Crystal	Space group	Functional	Result	experiment
GaAlO₃	R32	HSE06, of the electrons alone, at long wavelengths	optical birefringence 0.020; refractive index n 1.850	-
LaSc(BO3)2	R-3	r²SCAN, of the electrons alone, at long wavelengths	optical birefringence 0.090; refractive index n 1.860	-
BaCaO2	R-3m	r²SCAN, of the electrons alone, at long wavelengths	optical birefringence 0.001; refractive index n 1.959	-
NdHfGeTaO₈	C2	r²SCAN, of the electrons alone, at long wavelengths	optical birefringence 0.040; refractive index n 2.113	-
ScGaO₃	Pnma	r²SCAN, of the electrons alone, at long wavelengths	optical birefringence 0.059; refractive index n 2.121	-
Sr2ZrSnSi2O10	Pna21	HSE06, of the electrons alone, at long wavelengths	optical birefringence 0.022; refractive index n 1.702	-
Lu₂Si₂O₇	Fd3̄m	r²SCAN, of the electrons alone, at long wavelengths	optical birefringence 0.000; refractive index n 1.954	Lu2Si2O7 (C2/m): refractive index 1.74 (Ce-doped)
NiWO4	P2/c	HSE06, on the structure from r²SCAN+U, of the electrons alone, at long wavelengths	optical birefringence 0.129; refractive index n 2.223	-
scheelite-type PbWO₄	I4₁/a	r²SCAN, of the electrons alone, at long wavelengths	optical birefringence 0.062; refractive index n 2.137	size of the birefringence 0.08 (stolzite, at 589 nm), refractive index 2.2 (single crystal, at 510 nm)
Ga₂HfO₅	Cmcm	r²SCAN, of the electrons alone, at long wavelengths	optical birefringence 0.050; refractive index n 1.948	-
BaTa₂O₆	Pbam	r²SCAN, of the electrons alone, at long wavelengths	optical birefringence 0.185; refractive index n 2.123	-
Ho₂MgGeO₆	Pmc2₁	HSE06, of the electrons alone, at long wavelengths	optical birefringence 0.050; refractive index n 1.868	-
Ca2MgWO6	P21/c	HSE06, of the electrons alone, at long wavelengths	optical birefringence 0.024; refractive index n 1.961	-
Sc₂HfO₅	P1̄	r²SCAN, of the electrons alone, at long wavelengths	optical birefringence 0.035; refractive index n 2.103	-
SrAlTaO5	C2/c	HSE06, of the electrons alone, at long wavelengths	optical birefringence 0.053; refractive index n 1.861	-
Ca₂LaGa₃HfSi₂O₁₄	C2	HSE06, of the electrons alone, at long wavelengths	optical birefringence 0.038; refractive index n 1.785	-
CaZr₂O₅	Cmcm	HSE06, of the electrons alone, at long wavelengths	optical birefringence 0.050; refractive index n 1.876	-
BaMoO₄	Pna2₁	r²SCAN+U, of the electrons alone, at long wavelengths	optical birefringence 0.028; refractive index n 1.805	-
CeThTi₆O₁₆	Cm	r²SCAN, of the electrons alone, at long wavelengths	optical birefringence 0.188; refractive index n 2.408	-
Lu₄Sc₄GaAl₇O₂₄	P1̄	HSE06, of the electrons alone, at long wavelengths	optical birefringence 0.040	-
pyrochlore Y2Hf2O7	Fd-3m	r²SCAN, of the electrons alone, at long wavelengths	optical birefringence 0.000; refractive index n 2.049	-
NdSc(BO₃)₂	R3̄	r²SCAN, of the electrons alone, at long wavelengths	optical birefringence 0.088; refractive index n 1.852	-
Tb₂Hf₂O₇	Ama2	HSE06, of the electrons alone, at long wavelengths	optical birefringence 0.036; refractive index n 2.001	-
NdGaO₃	Pnma	r²SCAN, of the electrons alone, at long wavelengths	optical birefringence 0.038; refractive index n 2.112	-